[Stillinger-Weber (force field)] Hg6STe5 [P3m1, trigonal]: incompressibility = 46 GPa